Calculated properties

| crystal | symmetry | system | theory | result |
|---|---|---|---|---|
| SrAg2Si2 | I4/mmm, No. 139 | spin-orbit: if heavy | phonons alone in r2SCAN, at 300 K | phonon-limited electrical resistivity at 300 K 10.17 μΩ·cm; r2SCAN electron mean free path at 300 K, including any spin-orbit correction 15.4 nm |
| PaNTe | P4/nmm, No. 129 | - | r2SCAN, intrinsic part, bands filled at 300 K | r2SCAN spin Hall conductivity with spin polarization parallel to the spin current 3 ħ/e S/cm; r2SCAN SHC 11 ħ/e S/cm |
| ThOs4Sb12 | Im-3, No. 204 | - | r2SCAN meta-GGA | crystal density 9.99 g/cc; decomposition energy (negative if stable) -16 meV atom⁻¹; cohesive energy per atom 4.28 eV atom⁻¹ |
| Ba2OSe | P4/nmm, No. 129 | - | r2SCAN+rVV10 | atomic volume 29.1 Å³/atom |
| BaMgTe2 | I-42d, No. 122 | - | r2SCAN+rVV10 | atomic volume 36.6 Å³/atom |
| Mg2Cr3VO8 | R-3m | - | r2SCAN+U | atomic volume 10.5 Å³/atom |
| Gd9Ti6NbO28 | P1, No. 1 | - | r2SCAN meta-GGA | formation energy from the elements -3.56 eV atom⁻¹ |
| NdZn2Ge2(110) | I4/mmm, No. 139 | - | r2SCAN meta-GGA | workfunction 3.95 eV |
| Ag7TlSe | P4/nmm, No. 129 | - | r2SCAN meta-GGA | r2SCAN square-wire resistivity ρ (w = 8 nm, T = 300 K) 24.1 μΩ·cm |
| SnSi2N2 | Cmc21, No. 36 | - | r2SCAN meta-GGA | elastic shear modulus 75 GPa; Young's modulus E 180 GPa |
| Cs2RbHf3Ge3SbO16 | Cm | - | r2SCANh | net magnetic moment μ 0.00 μB per atom |
| Sr3Sn4S5 | R-3m, No. 166 | wavelength: 980, thickness: 1500, diameter: 20, bias: 2, gap: HSE06, bands: hse06 | HSE06, with r2SCAN's spin-orbit correction | calculated bandgap of the photodiode absorber 0.58 eV |
| Ba2Hg(BO3)2 | C2/c, No. 15 | - | r2SCAN meta-GGA | calculated energy band gap 3.13 eV |
| Lu2Be2CoGaO8 | P21/c | - | r2SCAN meta-GGA | atomic volume 10.3 Å³/atom |
| Tl2Pb2ZrTe5 | P41, No. 76 | temperature: 300 | r2SCAN+rVV10 | lattice thermal conductivity κL in the c direction at 300 K from the phonon BTE with the r2SCAN functional 0.75 W/(m K) |
| Cu7Ag | Pmmm, No. 47 | - | anisotropic Eliashberg theory in r2SCAN | anisotropic Eliashberg Tc (r2SCAN, with any spin-orbit correction) 0.0 K |